Computed values

PBEsol gives a (100)-cut slab of Al2Cd (about 7 Å thick ({110} on the underlying cubic axes), with Zn for the outermost Cd) an average nearest-neighbour interatomic distance of 2.729 angstrom, a geometric thickness (center to center of the outermost atoms) of 5.390 angstrom and a substituent–host nearest-neighbor distance in the film of 2.683 angstrom. r2SCAN predicts that an atomically thin sheet of Ge4SSe3 (Pmc2_1, No. 26) (2 layers) (remark: doubtful) has an E_vac − E_VBM of 4.83 eV. GW (G0W0@PBE) predicts that BrCl3Li4 (Pm-3m, No. 221) has a calculated bandgap energy of 8.51 eV. PBEsol predicts that substitutional Ti on the Sb site (Ti_Sb) in LiNaNbO6Sb (R3, No. 146) (1 in 4) (remark: doubtful: it includes the strain energy of another functional's geometry) has a substitution energy of -2.81 eV. PBE predicts that GeN8Si4Sn (Pm, No. 6) has a calculated width of the largest electronic gap close to E_F of 2.602 eV and a calculated energy separation between the highest filled and lowest empty states of 2.602 eV. PBE predicts that Ba3Cl4F4Sr (I4mm, No. 107) has a ΔE_f of -3.28 eV atom⁻¹. LDA predicts that an atomically thin sheet of Fe2SSe (P4mm, No. 99) (2 layers) (remark: doubtful) has an E_vac − E_F of 4.55 eV. MACE-MPA-0 (machine-learned potential) predicts that LaZn2InAs (P4/nmm) (remark: without LO-TO splitting) has a highest phonon wavenumber at q = 0 (without LO–TO splitting) of 189 1/cm.